First-principles data

When Ti3Ta2NbW3Al3 in Cmm2 is calculated with PET-OMAD-S (machine-learned potential), the bulk modulus B is 162 GPa.

When Ba2 O4 Pd1 in Cmmm is calculated with MACE-MPA-0 (machine-learned potential), the bulk modulus B is 70 GPa.

We ran PET-OMAD-S (machine-learned potential) on InPS2Se2 in P1 and found that its bulk modulus B is 19 GPa.

When Hf1 Si4 W2 Zr1 in Pm is calculated with DFT (PBEsol), the bulk modulus B is 190 GPa.

We ran vdW-DF on Mg2 Se2 Si1 Te2 in Fmm2 and found that its bulk modulus B is 24 GPa.

When Ag1 S1 Tl1 in Pnma is calculated with r2SCAN meta-GGA, the bulk modulus B is 34 GPa.

We ran MACE-MPA-0 (machine-learned potential) on Sr2AgAl in Fm-3m and found that its bulk modulus B is 26 GPa.

We ran DFT (PBEsol) on Ag2 Ba2 S5 Sc2 Se1 in Cm and found that its bulk modulus B is 65 GPa.

When MgPO3 in R-3 is calculated with DFT (PBEsol), the bulk modulus B is 187 GPa.

When Ag2CdSiSe2Te2 in C2 is calculated with DFT (PBEsol), the bulk modulus B is 49 GPa.

When Na2 Se4 Ta1 Tl1 in I-42m is calculated with DFT (PBEsol), the bulk modulus B is 24 GPa.

We ran PET-MAD-S 1.6 (machine-learned potential) on Ca2 Pt1 Se1 in P4/mmm and found that its bulk modulus B is 49 GPa.

When In5 Rh1 Sc1 in P4/mmm is calculated with DFT (PBEsol), the bulk modulus B is 84 GPa.

We ran r2SCAN+D3(BJ) on Hf2 Se4 Ta1 Te2 in C2/m and found that its bulk modulus B is 30 GPa.

We ran DFT (PBEsol) on YCuAg in C2/m and found that its bulk modulus B is 92 GPa.

We ran PET-OMat-S (machine-learned potential) on Ca1 Mg1 Zn1 in I4mm and found that its bulk modulus B is 31 GPa.

When CsCl-type cesium iodide in Pm-3m is calculated with PET-OMAD-S (machine-learned potential), the bulk modulus B is 12 GPa. When CsI (Pm-3m) is measured, the bulk modulus is 11.89 GPa (CsCl structure, ultrasonic).

We ran DFT (PBEsol) on Cd1 O3 Sr2 in Immm and found that its bulk modulus B is 104 GPa.

We ran HSE06+D3(BJ) on Ag2 Br6 Te1 in R-3 and found that its bulk modulus B is 21 GPa.

We ran DFT (PBEsol) on In5 N2 P1 Sb2 in C2/m and found that its bulk modulus B is 73 GPa.

When As4 Cd1 In2 Si1 in I-42m is calculated with DFT (PBEsol), the bulk modulus B is 61 GPa.

We ran GFN1-xTB (tight binding) on C4 Ge3 Ti1 in R3m and found that its bulk modulus B is 158 GPa.

We ran PET-OMat-S (machine-learned potential) on Eu4 Pt1 in P2/m and found that its bulk modulus B is 18 GPa.

We ran DFT (PBEsol) on Al1 In1 S5 Se1 Zn3 in R3 and found that its bulk modulus B is 49 GPa.